Crystal, System, Theory, Remark, Result
"interstitial O2 molecule in InGaZnO4 (amorphous, low density, 4.75 g/cm³)", "electron chemical potential at the CBM, O2 gas reservoir", HSE06 (relaxed in HSE06), "a learned potential made the glass; not checked against measurements, and a related check on crystals missed; without dispersion", standard deviation over sites beside voids of the formation energy (charge -1) 0.26 eV; standard deviation over sites beside voids of the formation energy (charge -2) 0.35 eV
"absorbed moisture (a single H2O, molecular or as two -OH groups) in amorphous indium-gallium-zinc oxide with a metal atom ratio of 1:4:1", "Fermi level at the conduction band minimum, against water vapour", DFT-HSE06, "a learned potential made the glass; not checked against measurements, and a related check on crystals missed; without dispersion", "standard deviation over sites beside voids of the formation energy (charge 0, as two hydroxyls) 0.36 eV; standard deviation over sites beside voids of the formation energy (charge 0, as a whole molecule) 0.23 eV"
"one incorporated water molecule, molecular or as an OH pair, in amorphous In-Ga-O with atomic ratio In:Ga = 2:1", "Fermi level at the conduction band minimum, against water vapour", DFT-HSE06, "a learned potential made the glass; not checked against measurements, and a related check on crystals missed; without dispersion", "standard deviation over sites beside voids of the formation energy (charge 0, as two hydroxyls) 0.39 eV; standard deviation over sites beside voids of the formation energy (charge 0, as a whole molecule) 0.57 eV"